Q: What does r²SCAN+rVV10 give for the rhombohedral RbInO₂ (10-11) surface in #166?
A: The surface energy is 0.81 J/m2.